Cu3 Si1 (P6$_3$/mmc), (0001) slab, thickness t = 8.1 Å by PBEsol => density of electronic states g(E) within roughly 0.2 eV on either side of the Fermi level 0.274 states/eV per atom
Mg2 Pt1 Sr1 (Cmcm), (001) slab, thickness t = 4.1 Å by v2-sregTM => density of electronic states g(E) within roughly 0.2 eV on either side of the Fermi level 0.469 states/eV per atom
NbW3S8 (Pm), sheet, 1 layer by rVV10 => density of electronic states g(E) within roughly 0.2 eV on either side of the Fermi level 0.316 states/eV per atom
Ca1 Cd1 Pd1 (Pnma), (100) slab, thickness t = 10.8 Å by r2SCAN => density of electronic states g(E) within roughly 0.2 eV on either side of the Fermi level 0.456 states/eV per atom
Mo1 Nb2 Ti1 (Fm$\bar{3}$m), (110) slab, thickness t = 9.1 Å by HSE06 => density of electronic states g(E) within roughly 0.2 eV on either side of the Fermi level 1.080 states/eV per atom
Al4 Co1 Ir1 Ni2 (I4mm), (100) slab, thickness t = 10.0 Å by BEEF-vdW => density of electronic states g(E) within roughly 0.2 eV on either side of the Fermi level 0.511 states/eV per atom
Al4 Ni1 Pt2 (R$\bar{3}$m), (10$\bar{1}$0) slab, thickness t = 3.6 Å by r2SCAN+rVV10 => density of electronic states g(E) within roughly 0.2 eV on either side of the Fermi level 0.540 states/eV per atom
Al2 Mo1 W1 (P4mm), (110) slab, thickness t = 4.6 Å by HSE03+SOC => density of electronic states g(E) within roughly 0.2 eV on either side of the Fermi level 0.291 states/eV per atom
As2 Pd8 Pt1 (C2/m), (110) slab, thickness t = 11.5 Å by HSE06 => density of electronic states g(E) within roughly 0.2 eV on either side of the Fermi level 0.427 states/eV per atom
Au2 Np1 Si2 (I4/mmm), (100) slab, thickness t = 4.2 Å by LDA => density of electronic states g(E) within roughly 0.2 eV on either side of the Fermi level 2.368 states/eV per atom, spin polarisation in the vicinity of the Fermi level 86.17 %, largest on-site spin moment 3.657 μ_B
Ir1 Ru1 (Pmma), (001) slab, thickness t = 4.7 Å by HLE17 (remark: doubtful) => density of electronic states g(E) within roughly 0.2 eV on either side of the Fermi level 1.360 states/eV per atom
Ag1 Al2 Co1 (I$\bar{4}$m2), (100) slab, thickness t = 9.1 Å by r2SCAN+rVV10 (remark: doubtful) => density of electronic states g(E) within roughly 0.2 eV on either side of the Fermi level 0.606 states/eV per atom